| Formula | Space group | Case | Method | γ_surf [J/m2] |
|---|---|---|---|---|
| Ta2CrB2(310) slab | P4/mbm, #127 | spin-restricted | r²SCAN | 3.9 |
| Sn3GeO8 | Immm | (011) surface | r²SCAN | 1.4 |
| LaNi5Ge2(123) slab | Immm, #71 | spin-restricted | r²SCAN | 1.6 |
| LuCuO3(100) slab | Pnma, #62 | - | r²SCAN+U+rVV10 | 1.5 |
| SrBON | R-3c | (11-20) surface | r²SCAN | 1.1 |
| Mg2Ge2AsP3(101) slab | C2, #5 | - | r²SCAN | 0.8 |
| Ca3Cu4Zn4 | I-43m | (332) surface | r²SCAN | 1.1 |
| SrPdIn2 | Cmcm | (112) surface | r²SCAN | 0.8 |
| cubic YSn3(111) slab | - | - | r²SCAN | 0.4 |
| Pb2WO5(11-1) slab | C2/m, #12 | - | r²SCAN | 0.3 |
| ErWC2(001) slab | Pnma, #62 | - | r²SCAN | 2.1 |
| LiBiSiO4 | Pnma | (011) surface | r²SCAN | 0.5 |
| Cs4P2Se9(010) slab | C2/c, #15 | - | r²SCAN | 0.1 |
| Y6CN2(10-1) slab | C2/m, #12 | - | r²SCAN | 1.0 |
| ScFe4Ga4Al4(100) slab | I4/mmm, #139 | - | r²SCAN | 1.5 |
| zinc-blende GeSi | F-43m | (211) surface | r²SCAN | 1.4 |